We ran HSE06 on the (B(C) + Mg(Si)) complex in 4H-SiC (4H polytype, charge -2, spin 1/2, on the quasi-cubic site of C and the quasi-cubic site of Si, about C3v symmetry, nucleus: Si with 4 C at 1.82 to 1.91 Å, 4.95 Å from the atom with the most spin, mean of 3 alike) (remark: the isotropic part lacks core polarization) and found that its isotropic ²⁹Si hyperfine parameter A_iso is -2.75 MHz and its silicon-29 dipolar hyperfine coupling constant (A∥ − A_iso)/2 is -0.73 MHz. When a Mg(i) center in diamond cubic Si (charge +1, spin 1/2, about Td symmetry, nucleus: Si with 4 Si at 2.35 to 2.36 Å, 7.09 Å from the atom with the most spin, mean of 12 alike) is calculated with HSE06 (remark: probably depends on the cell's size; sensitive to the k-mesh; the isotropic part lacks core polarization), the isotropic ²⁹Si hyperfine parameter A_iso is -2.22 MHz and the silicon-29 dipolar hyperfine coupling constant (A∥ − A_iso)/2 is -0.25 MHz.